Calculated properties

[DFT-r2SCAN] Au1 Ti1 W2(111) surface (P42/mmc): surface energy γ = 2.53 J m⁻²
[DFT (LDA)] In1 Pd7(110) surface (Fm-3m): surface energy γ = 2.02 J m⁻²
[DFT-r2SCAN] Ac2 O9 Ti3(10-12) surface (P-3m1): surface energy γ = 1.14 J m⁻²
[DFT-r2SCAN] Ge1 Hf2 Si1 Zn2(112) surface (C2/m): surface energy γ = 1.11 J m⁻²
[DFT-r2SCAN] B2 Ge1 Re5 Ta2(100) surface (P4/mbm): surface energy γ = 2.88 J m⁻²
[DFT-r2SCAN] Ba2 S3 Zn1(013) surface (Pnma): surface energy γ = 0.39 J m⁻²
[DFT-r2SCAN] Al1 Fe4 Sb1 Ti2(110) surface (P4/mmm), spin-restricted (remark: may be polar): surface energy γ = 2.99 J m⁻²
[DFT-r2SCAN] Ag3 Zn4(10-10) surface (P63/m): surface energy γ = 0.98 J m⁻²
[DFT-r2SCAN] LiZnN (F-43m), (211) surface: surface energy γ = 1.41 J m⁻²
[DFT-r2SCAN] Ge5 N10 O6 Re4 Zn3(010) surface (Cm): surface energy γ = 1.90 J m⁻²
[DFT-r2SCAN] Al5 N3 O3(110) surface (Pmm2): surface energy γ = 2.43 J m⁻²
[DFT-r2SCAN] Li2 N2 Ti1(101) surface (Ibca): surface energy γ = 1.74 J m⁻²
[r²SCAN+rVV10] Ga3 In2 Na5 O10(132) surface (P-1): surface energy γ = 0.88 J m⁻²
[DFT-r2SCAN] γ′-Ni3Al (Pm-3m), (100) surface: surface energy γ = 2.46 J m⁻²
[DFT-r2SCAN] C1 Mo1 N1 Zr2(001) surface (Pmma): surface energy γ = 1.54 J m⁻²
[DFT-r2SCAN] Ag1 Te2 Zn1(100) surface (I-42d): surface energy γ = 0.24 J m⁻²
[r²SCAN+rVV10] vanadium dioxyfluoride(110) surface (P21/c): surface energy γ = 0.27 J m⁻²
[DFT-r2SCAN] Ba3 Sn2 Te6(01-12) surface (R-3c) (remark: perhaps lowered by a distortion): surface energy γ = 0.32 J m⁻²
[DFT (LDA)] Cu1 O2 Ru1(10-11) surface (R-3m): surface energy γ = 1.16 J m⁻²
[DFT-r2SCAN] Mo6C5 (P63/mmc), (10-10) surface: surface energy γ = 3.20 J m⁻²
[DFT-r2SCAN] Pt1 Ta4 Zn2(107) surface (I4/mmm): surface energy γ = 2.21 J m⁻²
[DFT-r2SCAN] Mn1 Pt1 Si1(210) surface (Pnma): surface energy γ = 1.35 J m⁻²
[r²SCAN+rVV10] Ag1 Cs2(0001) surface (P-3m1): surface energy γ = 0.10 J m⁻²
[DFT-r2SCAN] hexagonal diiron phosphide(10-10) surface: surface energy γ = 1.84 J m⁻²
[DFT-r2SCAN] Ag3 K3 Na2 O12 Sn4(13-3) surface (C2/m): surface energy γ = 0.81 J m⁻²
[DFT-r2SCAN] Ac1 Cl1 O4 W1(100) surface (P21/c): surface energy γ = 0.45 J m⁻²
[DFT-r2SCAN] Ga6 Ge2 Ni4 Zn1(0001) surface (R-3m), spin-restricted: surface energy γ = 0.96 J m⁻²
[DFT-r2SCAN] Nb12 O44 Sn7(11-1) surface (P-1): surface energy γ = 1.14 J m⁻²
[r²SCAN+rVV10] Ag11 As3 Ga1 Gd1 Se16(021) surface (Cm): surface energy γ = 0.35 J m⁻²
[DFT-r2SCAN] Be1 Li2 Pd2(001) surface (Immm): surface energy γ = 0.69 J m⁻²
[DFT-r2SCAN] hexagonal WSi2 (P6222), (11-21) surface: surface energy γ = 2.05 J m⁻²
[DFT-r2SCAN] LiLaCuAl (F-43m), (311) surface: surface energy γ = 0.93 J m⁻²